When the reaction [C5H7O2]* + Mo(CO)6 → [C5H7O2]Mo(CO)5* + CO at a full inhibitor layer of acetylacetone (enol) (bound by Hacac + NH2* → C5H7O2* + NH3; 3.4 per nm²), less one molecule per cell, on amorphous Si$_3$N$_4$ surface with 4.3 NH$_2$ nm⁻² and 4.3 NH nm⁻² (A = 1.16 nm² per cell) is calculated with ωB97M-V//r2SCAN+rVV10 (remark: not checked against measurements; its edge-sharing tetrahedra may be unusually reactive; one patch of a glass that a learned potential made; the slab has a lower form), the reaction energy (from the separated reactants to the adsorbed products) is -0.14 eV and the reaction energy (from the separated reactants to the separated products) is 0.02 eV. We ran r2SCAN+rVV10 on the reaction Cl* + H* → HCl(g) (recombinative desorption) at neighbouring atoms of two dimers in one row (Si-Cl and Si-H) on otherwise clean Si$_{0.25}$Ge$_{0.75}$(001)-2x1 (A = 2.51 nm² per surface cell) (remark: not checked against measurements; one random arrangement of the alloy) and found that its reaction energy (to the separated products) is 2.70 eV, its reaction energy (to the adsorbed products, before desorption) is 2.36 eV and its desorption energy of the gaseous product is 0.34 eV. When the reaction Si(CH3)2(OCH(CH2N(CH3)2)(CH3))* → Si(CH3)(OCH(CH2N(CH3)2)(CH3))* + CH3* on Cu(111) is calculated with r2SCAN+rVV10//rev-vdW-DF2 (remark: not checked against measurements), the reaction energy (each species adsorbed separately) is 0.67 eV. When the etch step *Nb + *F → NbF(g) (the Nb is an adatom, and takes F from the terrace) on Nb(110) with 0.8 F per nm² on its terrace (1.23 nm² cell) is calculated with rev-vdW-DF2//r2SCAN+rVV10 (remark: not checked against measurements; its electronic state is in doubt), the reaction energy (to the adsorbed products, before desorption) is 0.44 eV and the reaction energy (to the adsorbed product in its lowest form found) is 0.14 eV. We ran rev-vdW-DF2//r2SCAN+rVV10 on the reaction HfCp(NMe2)3 → C11H22HfN3* + H* (by C-H scission; HfCp(NMe2)3 = (cyclopentadienyl)tris(dimethylamido)hafnium) at a full inhibitor layer of C6H6 (bound by C6H6 → C6H5* + ½ H2; 2.7 per nm²) on clean tungsten (110) surface (A = 1.48 nm² per cell) (remark: not checked against measurements; a product has no bond to the surface, and might desorb) and found that its reaction energy (from the separated reactants to the adsorbed products) is 0.28 eV. When the reaction CH3O* → HCHO* + H* on Ir(111) is calculated with RPBE//rev-vdW-DF2 (remark: not checked against measurements), the reaction energy (each species adsorbed separately) is -0.26 eV. We ran RPBE//rev-vdW-DF2 on N$_2$H$_4$* dissociation to 2 NH$_2$* on the Mo(110) surface covered with 7.1 NH per nm² (in-plane cell area 1.12 nm²) (remark: not checked against measurements; the layer has a lower arrangement that the search missed; the search may have missed a lower arrangement of the layer) and found that its reaction energy (each species adsorbed separately) is -2.74 eV. When Ta(NH)F$_3$_ads → Ta(HF)NF$_2$_ads on TaN(10-11) (ε phase, N surface termination) is calculated with RPBE//rev-vdW-DF2 (remark: this method puts whole depositions too far uphill), the reaction energy (each species adsorbed separately) is 1.76 eV. When the reaction B2H6(g) → BH3* + BH3(g) (dissociative adsorption; one BH3 stays on the C atom) at the two atoms of one dimer (bare Si and bare C) on otherwise H-covered Si(001)-2×1 (2.36 nm² cell) is calculated with RPBE//r2SCAN+rVV10 (remark: not checked against measurements; other bonds change too), the reaction energy (from the separated reactants to the separated products) is -0.18 eV. We ran optB88-vdW//rev-vdW-DF2 on cyclo[CCHCHCHCH]* → cyclo[CCCHCHCH]* + H* on Al/Co-terminated CoAl(110) (remark: not checked against measurements) and found that its reaction energy (each species adsorbed separately) is -0.42 eV. We ran r2SCAN+rVV10 on the reaction Ru(tmm)(CO)3 → Ru(tmm)(CO)2* + CO (Ru(tmm)(CO)3 = tricarbonyl(trimethylenemethane)ruthenium) at a full inhibitor layer of aniline (bound by aniline + OH* → C6H6N* + H2O; 3.8 per nm²), less one molecule per cell, on Ru(0001) surface covered by disordered RuO$_2$ with 3.8 OH/nm² (Ru native-oxide model) (A = 1.57 nm² per cell) (remark: not checked against measurements; one patch of a glass that a learned potential made) and found that its reaction energy (from the separated reactants to the separated products) is 0.48 eV. When the reaction [C5H7O2]* + Hf(NMe2)4 → NMe2* + [C5H7O2]Hf(NMe2)3* (Hf(NMe2)4 = tetrakis(dimethylamido)hafnium) at a full inhibitor layer of acetylacetone (enol) (bound by Hacac → C5H7O2* + ½ H2; 2.7 per nm²) on clean cobalt (0001) surface (A = 1.47 nm² per cell) is calculated with r2SCAN+rVV10 (remark: not checked against measurements; other bonds change too), the reaction energy (from the separated reactants to the adsorbed products) is 0.78 eV. When the reaction CH2CHC* → CH2* + CHC* on Co/Si-terminated CoSi(100) precovered with 9.4 SiCl per nm² (in-plane cell area 1.17 nm²) is calculated with optB88-vdW//rev-vdW-DF2 (remark: not checked against measurements; the layer rearranges into a higher form than its reference, and a lower one may exist), the reaction energy (each species adsorbed separately) is -0.19 eV. We ran rev-vdW-DF2 on r2SCAN+rVV10 geometries on the reaction Si-O + H2O → Si-OH + H-O of one molecule with one Si-O bond in borosilicate glass with an atomic ratio B:Si = 4:15 (modeled as Si$_{30}$B$_8$O$_{72}$) (at a typical Si–O–Si linkage of 136°, breaking bond 1.62 Å, target Si bonded to 4 O, leaving O to 2 Si) (remark: the same calculation in r2SCAN+rVV10 missed its lab check on reaction energies; the glass is a bond-switching model) and found that its reaction energy (from the free gas and the empty glass, negative if favourable) is 0.50 eV. We ran optB88-vdW//rev-vdW-DF2 on the dissociation of adsorbed CHCHCHCHCHC into adsorbed CCHCHCHCHC and H on Rh(111) (remark: not checked against measurements) and found that its reaction energy (each species adsorbed separately) is -0.16 eV. We ran r2SCAN+rVV10//rev-vdW-DF2 on the reaction ScCp2Cl* + Al* → ScCp2* + AlCl* on Al/Sc-terminated Al3Sc(111) (remark: this method puts whole depositions too far uphill) and found that its reaction energy (each species adsorbed separately) is 0.02 eV.